1. rhombohedral MgSnPAs (space group R3m): PET-MAD-S 1.6 (machine-learned potential) wavenumber of the lowest-lying optical phonon at the Brillouin zone centre (negative if imaginary) 51.06 1/cm
2. Cu2InGaO4 (space group P-6m2), +0.75% uniaxial strain along [0001]: SevenNet-l3i5+D3(BJ) (machine-learned potential) wavenumber of the lowest-lying optical phonon at the Brillouin zone centre (negative if imaginary) 28.77 1/cm
3. monoclinic SnC₇ (space group Cm): GFN1-xTB (tight binding) (remark: doubtful: it relaxed to a cell whose proportions differ from the given one's by over 8%) wavenumber of the lowest-lying optical phonon at the Brillouin zone centre (negative if imaginary) 117.8 1/cm
4. orthorhombic scandium orthotantalate (ScTaO₄) (space group Cmmm): MACE-MPA-0 (machine-learned potential) wavenumber of the lowest-lying optical phonon at the Brillouin zone centre (negative if imaginary) 17.15 1/cm
5. cubic MoVF₆Cl₂ (space group Fm3̄m): PET-OMat-S (machine-learned potential) (remark: not the ground state) wavenumber of the lowest-lying optical phonon at the Brillouin zone centre (negative if imaginary) 73.47 1/cm
6. trigonal MgSiNSb (space group P3m1): SevenNet-0+D3(BJ) (machine-learned potential) (remark: doubtful: it relaxed to a cell whose proportions differ from the given one's by over 8%) wavenumber of the lowest-lying optical phonon at the Brillouin zone centre (negative if imaginary) 95.55 1/cm
7. 3R-gallium(II) selenide, +2.4% biaxial strain in the (0001) plane, other dimensions held: PET-OMAD-S+D3(BJ) (machine-learned potential) wavenumber of the lowest-lying optical phonon at the Brillouin zone centre (negative if imaginary) 52.03 1/cm
8. Cd2Zn3SeTe4 (space group R3m): MACE-MPA-0 (machine-learned potential) wavenumber of the lowest-lying optical phonon at the Brillouin zone centre (negative if imaginary) 25.28 1/cm